Computed values

Task: estimate the r2SCAN molecular dynamics result for the recoil ejection of HfF from the surface of fluorinated monoclinic HfO2(001), with 7.6 bridging F per nm², then modified (added HF: 0.9 per nm²) (kick along the outward normal to the group HfF as a whole, which has 4 Hf-O and 2 Hf-F bonds to the surface and whose Hf lies 1.74 Å below the highest atom, 1.06 nm² cell at 0 K, one trajectory after a recoil of 14.12 eV, the departing fragment being the kicked atoms with any ligands that hung on them, less any that have broken away) (remark: may be off, as the trajectory didn't conserve energy well).
Answer: E_kin,n of the outgoing fragment at 14.8 fs 12.61 eV, E_kin,n of the outgoing fragment at 29.8 fs 10.52 eV, E_kin,n of the outgoing fragment at 46.3 fs 8.21 eV, E_kin,n of the outgoing fragment at 64.3 fs 5.84 eV, E_kin,n of the outgoing fragment at 88.3 fs 3.52 eV and E_kin,n of the outgoing fragment at 119.8 fs 1.97 eV